Calculated properties

Crystal, Space group, Case, Theory, Remark, Formation energy [eV per atom], expt.
SmScNi2Pb, P4_2/mnm, -, GGA-PBE, -, -0.43, -
lead scandium tantalate, P4/mmm, -, MACE-MPA-0 (machine-learned potential), -, -2.48, -
NbAsI, P3m1, -, PBE+D3(BJ), -, -0.31, -
SrLaNiO4, Cmcm, -, PBE+U, -, -2.67, -
CdHgAsF, R3m, -, GGA-PBE, -, -0.55, -
titanium dioxide, P4_2/nmc, -, GGA-PBEsol, -, -3.02, "TiO2 (tetragonal (β)): formation enthalpy -938 kJ/mol, or -3.24 eV/atom (298 K)"
Cd2Hg2SeTe3, Cm, -, PET-OMAD-S (machine-learned potential), -, -0.28, -
cubic aluminum arsenide, -, -, optB88-vdW, -, -0.62, "formation enthalpy -28 kcal/mol, or -0.607 eV/atom"
Fe3Co4, R-3m, -, revPBE, doubtful: it includes the strain energy of another functional's geometry, 0.28, -
Al4NPAs2, R3m, -, GGA-PBEsol, -, -0.44, -
Mg4As2S, P3m1, P3m1 order with 25% unlike pairs, PW91, -, -0.62, -
NiCu3, Fm-3m, -, r²SCAN, -, 0.06, -
CoSi2, Cmce, -, r²SCAN, doubtful: it includes the strain energy of another functional's geometry, -0.35, CoSi2 (Fm-3m): formation enthalpy -24.6 kcal/mol (298 K)
MoWTe4, P-6m2, -, GGA-PBE, doubtful: it includes the strain energy of another functional's geometry, -0.16, -
CSi11, R3, -, PET-OMat-S (machine-learned potential), -, 0.09, -
La2In, P6_3/mmc, -, MACE-MPA-0 (machine-learned potential), -, -0.38, -
ZrTi4N5, Immm, -, PET-OMAD-S (machine-learned potential), -, -1.93, -
Mn5FeSi2, Amm2, -, GGA-PBEsol, doubtful: it relaxed to a cell whose proportions differ from the given one's by over 8%, -0.29, -
AuCuI2, P3m1, -, GGA-PBE, -, -0.13, -
Ru3RhAl4, Im-3m, -, RPBE, doubtful: it includes the strain energy of another functional's geometry, -0.74, -
Zn2Hg2Se3Te, Pm, -, MACE-MPA-0 (machine-learned potential), -, -0.38, -
TaNb5N6, C2/m, -, optB88-vdW, doubtful: it includes the strain energy of another functional's geometry, -1.25, -
Na2SeO, P-6m2, -, SevenNet-0 (machine-learned potential), -, -0.84, -
tribarium tungstate, Fm-3m, -, GGA-PBE, doubtful: it includes the strain energy of another functional's geometry, -2.56, -